Task: estimate the DFT-PBEsol result for In2GaAlN4 (R3m, #160).
Answer: crystal density 6.033 g/cc, mean distance to the closest neighbouring atom 1.988 angstrom, lattice constant a 3.326 angstrom, cell parameter along the c axis 32.95 angstrom and ⟨d⟩ from the N site to its 4 NNs 2.048 angstrom

Q: What does DFT-PBE give for GaInAsSb (P3m1, #156)?
A: The crystal density is 5.305 g/cc, the mean distance to the closest neighbouring atom is 2.595 angstrom, the lattice constant a is 4.373 angstrom, the cell parameter along the c axis is 7.206 angstrom and the ⟨d⟩ from the In site to its 4 NNs is 2.731 angstrom.